First-principles data

Q: What does vdW-DF-cx give for ordered Cd₀.₇₅Zn₀.₂₅S (Pmm2)?
A: The volume is 23.8 Å³/atom.

Q: What does MS-PBEl give for Nb₂Zn (P4/nmm)?
A: The volume is 16.9 Å³/atom.

Q: What does DFT (r2SCAN) give for Mn3Mg2STe4 (R3m) (remark: not the ground state)?
A: The net magnetic moment μ is 1.50 μB per atom.

Task: estimate the GAM result for In3AlAs2Sb2 (Pmm2).
Answer: volume 32.7 Å³/atom

Q: What does DFT-PBEsol give for VAl (Cmcm)?
A: The near-Fermi-level density of states (DOS, window half-width ≈ 0.2 eV) is 0.673 states/eV per atom, the ⟨vF⟩ is 3.033 10⁵ m/s and the energy difference ΔE with respect to the Cmmm phase is 98.44 meV per atom.

Task: estimate the SevenNet-l3i5 (machine-learned potential) result for CaYSe₂ (R3̄m).
Answer: K0 56 GPa

Task: estimate the optB88-vdW result for ZrSiNbN₃ (P3m1) (remark: doubtful: it includes the strain energy of another functional's geometry).
Answer: formation energy per atom -1.01 eV/atom

Q: What does DFT (r2SCAN) give for Ta2V2WMo (P4mm)?
A: The near-Fermi-level density of states (DOS, window half-width ≈ 0.2 eV) is 1.048 states/eV per atom.